Simulation summary

Formula; System; Theory; Remark; Result
conversion of aqueous [Ni(H2O)6]²⁺ to [Ni(CN)(H2O)5]⁺ by uptake of CN⁻ and loss of H2O; ligand, in any protonation state: cyanide; r2SCAN-D4/SMD//B3LYP-D4 with 12 explicit outer waters; "the same calculation in ωB97M-V/SMD missed its lab check; the method's mean absolute error on like measurements is 1.9 log units"; log10 K_assoc at T = 25 °C 11.3
anation of [HfCl5(H2O)]⁻ by Cl⁻ to [HfCl6]²⁻ in aqueous media (leaving group H2O); -; ωB97M-V/SMD//B3LYP-D4 with 12 explicit outer waters; "this method missed its lab check; the method's mean absolute error on like measurements is 1.8 log units"; "log10 K_assoc at T = 25 °C -6.3; standard reaction free energy ΔG° at 25 °C 35.8 kJ/mol"
the aqueous equilibrium [In(H2O)6]³⁺ + C2H4NO2⁻ ⇌ [In(C2H4NO2)(H2O)4]²⁺ + 2 H2O; ligand, in any protonation state: acetohydroxamate; ωB97M-V/C-PCM//B3LYP-D4 with no outer waters; the same calculation in ωB97M-V/SMD missed its lab check; log10 K_assoc at T = 25 °C 33.9
conversion of aqueous [Pd(H2O)4]²⁺ to [Pd(C3H4N2)(OH)(H2O)2]⁺ by uptake of C3H3N2⁻ and loss of H2O; ligand, in any protonation state: imidazole; PBE0-D3(BJ)/SMD//B3LYP-D4 with no outer waters; "the same calculation in ωB97M-V/SMD missed its lab check; the method's mean absolute error on like measurements is 8.8 log units"; log10 K_assoc at T = 25 °C 32.9
complex-formation equilibrium Ga(C6H4O2)(H2O)4⁺ + C6H4O2²⁻ = Ga(C6H4O2)2(H2O)⁻ + 3 H2O in aqueous medium; ligand, in any protonation state: catecholate; r2SCAN-D4/SMD//B3LYP-D4 with 12 explicit outer waters; "the same calculation in ωB97M-V/SMD missed its lab check; the method's mean absolute error on like measurements is 1.9 log units"; log10 K_assoc at T = 25 °C 15.0
reaction [Zn(H2O)6]²⁺ + C2H7NO ⇌ [Zn(C2H7NO)(H2O)4]²⁺ + 2 H2O in aqueous solution; ligand, in any protonation state: ethanolamine; r2SCAN-D4/SMD//B3LYP-D4 with 12 explicit outer waters; "the same calculation in ωB97M-V/SMD missed its lab check; the method's mean absolute error on like measurements is 1.9 log units"; log10 K_assoc at T = 25 °C 4.8
the aqueous equilibrium [Ga(H2O)6]³⁺ + CO3²⁻ ⇌ [Ga(HCO3)(OH)(H2O)4]⁺ + H2O; ligand, in any protonation state: carbonate; LC-ωPBE-D3(BJ)/SMD//B3LYP-D4 with no outer waters; "the same calculation in ωB97M-V/SMD missed its lab check; the method's mean absolute error on like measurements is 8.8 log units"; log10 K_assoc at T = 25 °C 29.9
displacement of 2 H2O from aqueous [Ni(C2O4)(H2O)4] by C2O4²⁻ to form [Ni(C2O4)2(H2O)2]²⁻; ligand, in any protonation state: oxalate; ωB97M-V/SMD//B3LYP-D4 with no outer waters; "this method missed its lab check; the method's mean absolute error on like measurements is 8.1 log units"; "log10 K_assoc at T = 25 °C 10.7; standard reaction free energy ΔG° at 25 °C -61.3 kJ/mol"
binding of C4H4O6²⁻ to [La(H2O)9]³⁺ in water to give [La(C4H4O6)(H2O)7]⁺ and 2 H2O; ligand, in any protonation state: L-tartrate; PBE0-D3(BJ)/SMD//B3LYP-D4 with no outer waters; "the same calculation in ωB97M-V/SMD missed its lab check; the method's mean absolute error on like measurements is 8.8 log units"; log10 K_assoc at T = 25 °C 8.4
complex formation step NH3 + [Cr(NH3)(H2O)5]³⁺ ⇌ [Cr(NH3)2(H2O)4]³⁺ + H2O in aqueous medium; -; ωB97M-V/SMD//B3LYP-D4 with 12 explicit outer waters; "this method missed its lab check; the method's mean absolute error on like measurements is 1.8 log units"; "log10 K_assoc at T = 25 °C 4.1; standard reaction free energy ΔG° at 25 °C -23.5 kJ/mol"
conversion of aqueous [Ni(H2O)6]²⁺ to [Ni(C2H2N3)(H2O)5]⁺ by uptake of C2H2N3⁻ and loss of H2O; ligand, in any protonation state: 1,2,4-triazole; PBE0-D3(BJ)/SMD//B3LYP-D4 with no outer waters; "the same calculation in ωB97M-V/SMD missed its lab check; the method's mean absolute error on like measurements is 8.8 log units"; log10 K_assoc at T = 25 °C 11.9
the aqueous equilibrium [Ba(H2O)9]²⁺ + C5H7O2⁻ ⇌ [Ba(C5H7O2)(H2O)7]⁺ + 2 H2O; ligand, in any protonation state: acetylacetonate; LC-ωPBE-D3(BJ)/SMD//B3LYP-D4 with no outer waters; "the same calculation in ωB97M-V/SMD missed its lab check; the method's mean absolute error on like measurements is 8.8 log units"; log10 K_assoc at T = 25 °C 5.8
reaction [Cd(H2O)7]²⁺ + C4H4O6²⁻ ⇌ [Cd(C4H4O6)(H2O)5] + 2 H2O in aqueous solution; ligand, in any protonation state: L-tartrate; PBE0-D3(BJ)/SMD//B3LYP-D4 with no outer waters; "the same calculation in ωB97M-V/SMD missed its lab check; the method's mean absolute error on like measurements is 8.8 log units"; log10 K_assoc at T = 25 °C 7.1
conversion of aqueous [Fe(H2O)6]²⁺ to [Fe(CN)(H2O)5]⁺ by uptake of CN⁻ and loss of H2O; ligand, in any protonation state: cyanide; PBE0-D3(BJ)/SMD//B3LYP-D4 with no outer waters; "the same calculation in ωB97M-V/SMD missed its lab check; the method's mean absolute error on like measurements is 8.8 log units"; log10 K_assoc at T = 25 °C 10.9
[In(H2O)6]³⁺ + C3H3N2⁻ ⇌ [In(C3H4N2)(OH)(H2O)4]²⁺ + H2O in water; ligand, in any protonation state: pyrazole; r2SCAN-D4/SMD//B3LYP-D4 with 12 explicit outer waters; "the same calculation in ωB97M-V/SMD missed its lab check; the method's mean absolute error on like measurements is 1.9 log units; a structure keeps a stray imaginary mode"; log10 K_assoc at T = 25 °C 12.1
the aqueous equilibrium [Ga(H2O)6]³⁺ + C4H4O5²⁻ ⇌ [Ga(C4H4O5)(H2O)3]⁺ + 3 H2O; ligand, in any protonation state: L-malate; r2SCAN-D4/SMD//B3LYP-D4 with 12 explicit outer waters; "the same calculation in ωB97M-V/SMD missed its lab check; the method's mean absolute error on like measurements is 1.9 log units"; log10 K_assoc at T = 25 °C 8.7
[InCl3(H2O)3] + Cl⁻ = [InCl4(H2O)2]⁻ + H2O in water; -; ωB97M-V/SMD//B3LYP-D4 with 12 explicit outer waters; "this method missed its lab check; the method's mean absolute error on like measurements is 1.8 log units"; "log10 K_assoc at T = 25 °C 1.6; standard reaction free energy ΔG° at 25 °C -9.2 kJ/mol"
the aqueous equilibrium [Ga(H2O)6]³⁺ + C6H4N3⁻ ⇌ [Ga(C6H5N3)(OH)(H2O)4]²⁺ + H2O; ligand, in any protonation state: benzotriazole; LC-ωPBE-D3(BJ)/SMD//B3LYP-D4 with no outer waters; "the same calculation in ωB97M-V/SMD missed its lab check; the method's mean absolute error on like measurements is 8.8 log units"; log10 K_assoc at T = 25 °C 17.9
anation of [TiCl5(H2O)]⁻ by Cl⁻ to [TiCl6]²⁻ in aqueous media (leaving group H2O); -; DLPNO-CCSD(T)/CBS//B3LYP-D4 plus ωB97M-V/SMD solvation with no outer waters; "the same calculation in ωB97M-V/SMD missed its lab check; the method's mean absolute error on like measurements is 9.5 log units"; log10 K_assoc at T = 25 °C 3.7
the aqueous equilibrium [In(H2O)6]³⁺ + C2H2N3⁻ ⇌ [In(C2H3N3)(OH)(H2O)4]²⁺ + H2O; ligand, in any protonation state: 1,2,3-triazole; ωB97M-V/C-PCM//B3LYP-D4 with no outer waters; the same calculation in ωB97M-V/SMD missed its lab check; log10 K_assoc at T = 25 °C 24.2
the aqueous equilibrium [Sn(H2O)5]²⁺ + C2H8N2 ⇌ [Sn(C2H8N2)(H2O)2]²⁺ + 3 H2O; ligand, in any protonation state: ethylenediamine; r2SCAN-D4/SMD//B3LYP-D4 with 12 explicit outer waters; "the same calculation in ωB97M-V/SMD missed its lab check; the method's mean absolute error on like measurements is 1.9 log units; a structure keeps a stray imaginary mode"; log10 K_assoc at T = 25 °C 5.0
anation of aqueous [Co(H2O)6]²⁺ by Br⁻ yielding [CoBr(H2O)5]⁺ + H2O; -; ωB97M-V/SMD//B3LYP-D4 with 12 explicit outer waters; "this method missed its lab check; the method's mean absolute error on like measurements is 1.8 log units"; "log10 K_assoc at T = 25 °C 0.4; standard reaction free energy ΔG° at 25 °C -2.4 kJ/mol"
complex formation step NH3 + [Ir(NH3)4(H2O)2]³⁺ ⇌ [Ir(NH3)5(H2O)]³⁺ + H2O in aqueous medium; -; r2SCAN-D4/SMD//B3LYP-D4 with no outer waters; "the same calculation in ωB97M-V/SMD missed its lab check; the method's mean absolute error on like measurements is 8.8 log units"; log10 K_assoc at T = 25 °C 11.9
complex formation step NH2OH + [Ru(NH2OH)2(H2O)4]³⁺ ⇌ [Ru(NH2OH)3(H2O)3]³⁺ + H2O in aqueous medium; ligand, in any protonation state: hydroxylamine; ωB97M-V/C-PCM//B3LYP-D4 with no outer waters; the same calculation in ωB97M-V/SMD missed its lab check; log10 K_assoc at T = 25 °C 8.4
the aqueous equilibrium [In(H2O)6]³⁺ + HS⁻ ⇌ [In(HS)(H2O)5]²⁺ + H2O; ligand, in any protonation state: sulfide; PBE0-D3(BJ)/SMD//B3LYP-D4 with no outer waters; "the same calculation in ωB97M-V/SMD missed its lab check; the method's mean absolute error on like measurements is 8.8 log units"; log10 K_assoc at T = 25 °C 22.8
equilibrium in water between reactants [Au(H2O)2]⁺ + C3H4N2 and products [Au(C3H4N2)(H2O)]⁺ + H2O; ligand, in any protonation state: pyrazole; LC-ωPBE-D3(BJ)/SMD//B3LYP-D4 with no outer waters; "the same calculation in ωB97M-V/SMD missed its lab check; the method's mean absolute error on like measurements is 8.8 log units"; log10 K_assoc at T = 25 °C 12.2
aqueous equilibrium [Zr(H2O)8]⁴⁺ + Cl⁻ ⇌ [ZrCl(H2O)7]³⁺ + H2O; -; ωB97M-V/SMD//B3LYP-D4 with 12 explicit outer waters; "this method missed its lab check; the method's mean absolute error on like measurements is 1.8 log units"; "log10 K_assoc at T = 25 °C 0.7; standard reaction free energy ΔG° at 25 °C -3.9 kJ/mol"
reaction [Pb(H2O)6]²⁺ + C4H4O6²⁻ ⇌ [Pb(C4H4O6)(H2O)] + 5 H2O in aqueous solution; ligand, in any protonation state: L-tartrate; PBE0-D3(BJ)/SMD//B3LYP-D4 with no outer waters; "the same calculation in ωB97M-V/SMD missed its lab check; the method's mean absolute error on like measurements is 8.8 log units"; log10 K_assoc at T = 25 °C 12.1
the aqueous equilibrium [In(H2O)6]³⁺ + C2H3N3 ⇌ [In(C2H3N3)(H2O)5]³⁺ + H2O; ligand, in any protonation state: 1,2,4-triazole; r2SCAN-D4/SMD//B3LYP-D4 with 12 explicit outer waters; "the same calculation in ωB97M-V/SMD missed its lab check; the method's mean absolute error on like measurements is 1.9 log units; a structure keeps a stray imaginary mode"; log10 K_assoc at T = 25 °C 1.7
reaction [Mn(H2O)6]²⁺ + C2H6O7P2²⁻ ⇌ [Mn(C2H6O7P2)(H2O)4] + 2 H2O in aqueous solution; ligand, in any protonation state: 1-hydroxyethane-1,1-diphosphonate; PBE0-D3(BJ)/SMD//B3LYP-D4 with no outer waters; "the same calculation in ωB97M-V/SMD missed its lab check; the method's mean absolute error on like measurements is 8.8 log units"; log10 K_assoc at T = 25 °C 15.2
reaction [Mn(H2O)6]²⁺ + C2O4²⁻ ⇌ [Mn(C2O4)(H2O)4] + 2 H2O in aqueous solution; ligand, in any protonation state: oxalate; PBE0-D3(BJ)/SMD//B3LYP-D4 with no outer waters; "the same calculation in ωB97M-V/SMD missed its lab check; the method's mean absolute error on like measurements is 8.8 log units"; log10 K_assoc at T = 25 °C 12.9
complex formation step CH4N2S + [In(H2O)6]³⁺ ⇌ [In(CH4N2S)(H2O)5]³⁺ + H2O in aqueous medium; ligand, in any protonation state: thiourea; PBE0-D3(BJ)/SMD//B3LYP-D4 with 12 explicit outer waters; "the same calculation in ωB97M-V/SMD missed its lab check; the method's mean absolute error on like measurements is 2.2 log units; a structure keeps a stray imaginary mode"; log10 K_assoc at T = 25 °C 1.5